compound & symmetry & system & theory & magnetization M [Bohr magnetons per atom] \\
\hline
orthorhombic RbFeHfF$_{7}$ & No. 63 & - & PBE+U & 0.40 \\
monoclinic Rb$_{2}$Fe$_{2}$ZnO$_{4}$ & No. 15 & - & PBE+U & 0.00 \\
rhombohedral BaNiSe$_{2}$ & No. 166 & +2% biaxial strain in the (0001) plane, other dimensions held & PBEsol & 0.00 \\
tetragonal CoNiCu & No. 107 & - & revPBE & 0.73 \\
orthorhombic Mn$_{2}$FePd$_{3}$ & No. 65 & +1.8% shear strain between [100] and [001] & LAK & 2.00 \\
Sr2MnCoO6 & P4/mmm & - & PBE+U & 0.58 \\
IrCo2Ni & P4/mmm & at 8 GPa & PBEsol & 1.02 \\
rhombohedral Cu$_{2}$SnGeO$_{6}$ & No. 146 & - & PBE+U & 0.20 \\
trigonal MnNbP$_{2}$ & No. 164 & at 1.5 GPa & AM05 & 0.39 \\
monoclinic PtPdNi$_{2}$ & No. 12 & - & BLYP & 0.53 \\
trigonal Co$_{2}$PdPtNi$_{2}$ & No. 156 & - & PBE & 0.93 \\
monoclinic Ca$_{3}$Pd$_{6}$NiP$_{4}$ & No. 12 & - & PBE & 0.00 \\